- TiNb8 in C2/m: GGA-PBEsol density 8.420 g/cc, average distance from each atom to its closest neighbor 2.811 Å, Ti–neighbour distance averaged over the 8 closest atoms 2.833 Å